[MACE-MPA-0 (machine-learned potential)] AuPdIn₈ [C222] (remark: without LO-TO splitting): top zone-centre optical mode = 141 cm^-1